First-principles data

When an ultrathin sheet of rhombohedral MoS2 (4 layers) is calculated with DFT-PBE, the calculated band gap Eg is 0.87 eV.

We ran DFT-PBEsol on a (010)-oriented monoclinic HfO2 surface (5.2 Å film) and found that its calculated band gap Eg is 2.01 eV. Measurements on bulk HfO2 (monoclinic, P21/c) find a band gap of 5.8 eV.

When a (11-20)-oriented rhombohedral InAlPAs surface (R3m, no. 160) (8.2 Å film) is calculated with DFT-HSE06, the calculated band gap Eg is 1.99 eV.

When a (10-10)-oriented wurtzite CuH surface (9.8 Å film) is calculated with PBE+D3, the calculated band gap Eg is 0.53 eV.

We ran PBE+D3(BJ)+U on an ultrathin sheet of tetragonal SnCuO2 (P4mm, no. 99) (2 layers) and found that its calculated band gap Eg is 0.00 eV.

When monoclinic InGaAl2AsSb3 (Pm, no. 6) is calculated with PW91 (remark: doubtful: the gap is so narrow that the bands may be crossed or inverted), the calculated band gap Eg is 0.06 eV.

We ran HSE06@PBE on a (0001)-oriented hexagonal K3Sb surface (16.0 Å film) and found that its calculated band gap Eg is 1.00 eV. Experiment gives K3Sb (hexagonal, P63/mmc) a band gap of 1.1 eV (n-type photocathode).

We ran HSE06@PBE on a (11-20)-oriented rhombohedral MgZnTe2 surface (R3m, no. 160) (8.8 Å film) and found that its calculated band gap Eg is 2.86 eV.

We ran HSE06@PBE on the (10-10) surface of 2H-SiC (P63mc) (10.7 Å film, hydrogen-capped) and found that its calculated band gap Eg is 3.75 eV. Experimentally, bulk SiC (2H, P63mc) has a band gap of 3.2 eV.

We ran HSE06@PBE on monoclinic GeSb2SeTe3 (Cm, no. 8) (remark: doubtful: the step to a band edge, which was taken from another method's bands, may not hold here) and found that its calculated band gap Eg is 0.31 eV.

When a (11-20)-oriented trigonal CuZnS2 surface (P3m1, no. 156) (5.5 Å film) is calculated with DFT-PBEsol, the calculated band gap Eg is 0.00 eV.

We ran DFT (LDA) on a film, in (001) orientation, of MoSi2 (about 8 Å thick) and found that its calculated band gap Eg is 0.00 eV.